Q: What does PET-OMat-S (machine-learned potential) give for BiFeB2O6 (space group R-3) (remark: not the ground state)?
A: The G$_{VRH}$ is 61.97 GPa, the Young's modulus (Voigt–Reuss–Hill average) is 162.3 GPa, the C$_{11}$ is 281.3 GPa, the C$_{12}$ is 110.3 GPa, the C$_{13}$ is 95.92 GPa and the C$_{33}$ is 164.3 GPa.

Task: estimate the GGA-PBEsol result for Li2MgHgAs2 (space group P-4m2).
Answer: G$_{VRH}$ 31.74 GPa, Young's modulus (Voigt–Reuss–Hill average) 78.70 GPa, C$_{11}$ 96.92 GPa, C$_{12}$ 25.26 GPa, C$_{13}$ 30.66 GPa and C$_{33}$ 87.01 GPa